| Compound | Functional | Remark | Log10 of the forward rate constant in s⁻¹ (200 °C) | Log10 of the forward rate constant in s⁻¹ (300 °C) | Log10 of the forward rate constant in s⁻¹ (400 °C) | Log10 of the backward rate constant in s⁻¹ (300 °C, per site at unit coverages) | Log10 of the reaction probability per collision from the gas (300 °C) |
|---|---|---|---|---|---|---|---|
| the reaction RuO3* → RuO2* + O* on Ru(0001) | harmonic transition-state theory on optB88-vdW//rev-vdW-DF2 | the same calculation in rev-vdW-DF2 missed its lab check on barriers; the saddle has no imaginary mode on a rigid slab | 9.2 | 9.9 | 10.3 | 3.5 | 0.0 |